| formula | space group | system | functional | result |
|---|---|---|---|---|
| HgGeTe2 | - | nanosheet, +2.4% biaxial strain in its plane | PBEsol | elastic strain energy 3.765 meV/atom; mean normal membrane stress (tension positive) 0.746 N/m |
| In6PAs4Sb | R3, no. 146 | -0.5% uniaxial strain along [1-100] | MACE-MPA-0 (machine-learned potential) | elastic strain energy 0.131 meV/atom; applied uniaxial stress (σ > 0 for tension) -0.279 GPa |
| chalcopyrite cadmium silicon arsenide | - | +4.5% biaxial strain in the (001) plane, other dimensions held | PBE+D3(BJ) | elastic strain energy 40.11 meV/atom; average in-plane stress (tensile positive) 5.319 GPa |
| Ni2In3 | P-3m1 | +1.5% biaxial strain in the (11-20) plane | MACE-MPA-0 (machine-learned potential) | elastic strain energy 3.997 meV/atom; average in-plane stress (tensile positive) 2.262 GPa |
| HfVSe2Te2 | - | sheet, +1% uniaxial strain along a shortest lattice vector | PET-OMat-S (machine-learned potential) | elastic strain energy 0.546 meV/atom; uniaxial membrane stress (negative in compression) 0.443 N/m |
| GeSiC2 | P3m1 | +2.4% biaxial strain in the (11-20) plane | MACE-MPA-0 (machine-learned potential) | elastic strain energy 16.92 meV/atom; average in-plane stress (tensile positive) 9.539 GPa |
| Ga2In3As5 | I-4m2, no. 119 | -1.5% biaxial strain in the (100) plane, other dimensions held | optB88-vdW | elastic strain energy 4.871 meV/atom; average in-plane stress (tensile positive) -1.994 GPa |
| Al2Ga3In3N8 | Cm, no. 8 | +3% biaxial strain in the (100) plane | PET-MAD-S 1.6 (machine-learned potential) | elastic strain energy 23.99 meV/atom; average in-plane stress (tensile positive) 9.550 GPa |